Computed values

## NpPt (010) (space group Cmcm, no. 63), slab thickness = 15.4 Å
PBEsol results
mean distance to the nearest neighbour: 2.820 Å
distance between the film's outermost nuclei: 12.97 Å
shortest distance between two atoms: 2.783 Å

## LaY$_2$Fe$_9$ (space group R$\bar{3}$m, no. 166)
PBEsol results
energy of formation: -0.01 eV/atom